Computed values

| formula | space group | system | method | a_iso(¹¹B) [MHz] | dipolar hyperfine coupling T of ¹¹B (A∥ = a_iso + 2T) [MHz] | ¹¹B quadrupolar coupling constant CQ [MHz] | spin density integrated over the atom's Voronoi cell [electrons] |
|---|---|---|---|---|---|---|---|
| h-BN | P63/mmc | Al on B's site next to B on N's site, at the measured lattice, charge +1, spin 1/2, about Cs symmetry, nucleus: B with 2 N at 1.40 to 1.46 Å and 1 B at 1.60 Å, 1.6 Å from the atom with the most spin, mean of 2 alike | DD-PBE0 on HSE06 geometries | -20.5 | 2.49 | 3.93 | 0.030 |